Computed values

[r²SCAN+rVV10] La4AuTe2Se [P2/m]: elastic constant C46 = 14.1 GPa
[r²SCAN+U] MnH2S2O8 [P2_1/c, #14]: H quadrupolar coupling magnitude = 0.216 MHz, highest-frequency H NQR line = 0.171 MHz, EFG tensor eigenvalue Vzz for S = 4.01 ×10²¹ V/m², ηQ(S) = 0.22, S quadrupolar coupling magnitude = 6.74 MHz, highest-frequency S NQR line = 3.39 MHz
[r²SCAN+rVV10] C10H8CoN2O6V2 [P-1, #2]: formation enthalpy = -0.69 eV per atom
[r²SCAN+rVV10] C5H6AgClN4O6 [P-1, #2]: conduction-band effective mass along a = 5.2 m_0, effective electron mass at 9° to the b* axis = 49 m_0
[r²SCAN+rVV10] Bi2HfBa [R-3m, #166]: mean Bader effective charge QB of Ba = 1.22 e, mean Bader effective charge QB of Hf = 1.55 e, mean Bader effective charge QB of Bi = -1.38 e
[r²SCAN] CoGaGe [P4/nmm]: mean imaginary part of the interband dielectric function from 800 to 2500 nm = 15
[r²SCAN] double perovskite Ca3TeO6: K0 = 126 GPa
[r²SCAN+rVV10] NpCaRbBr6 [P-31c, #163]: NN Ca–Br separation = 2.88 Å, NN Np–Br separation = 2.90 Å, NN Rb–Br separation = 3.38 Å